## copper gallium antimonide Cu6GaSb (space group Pmm2, orthorhombic)
DFT-PBEsol results
elastic Debye temperature: 323.2 K

## HfNb4 (space group C2/m)
DFT-r2SCAN results
elastic Debye temperature: 218.2 K

## Ag-Au-Al compound Ag2AuAl (space group P4/mmm, tetragonal)
DFT-PBEsol results
elastic Debye temperature: 222.6 K

## LuI3O9 (space group P2_1/c, monoclinic)
DFT-PBEsol results
elastic Debye temperature: 287.3 K

## sodium silver selenide NaAgSe (space group Cmme, orthorhombic)
DFT-r2SCAN results
remark: doubtful: it relaxed to a cell whose proportions differ from the given one's by over 8%
elastic Debye temperature: 112.4 K

## Mg-Ni compound Mg2Ni (space group I4/mcm, tetragonal)
PET-OMat-S (machine-learned potential) results
elastic Debye temperature: 370.6 K
experimental value: Mg2Ni (P6222): Debye temperature = 420 K (Ni-site Debye temperature only, from gamma-ray scattering, nuclear resonant photon scattering)

## In5N2As2Sb (space group Cm)
PET-MAD-S 1.6 (machine-learned potential) results
elastic Debye temperature: 255.7 K

## ordered In0.25Al0.75P0.25As0.75 (space group Pmm2, orthorhombic)
MACE-MPA-0 (machine-learned potential) results
elastic Debye temperature: 333.9 K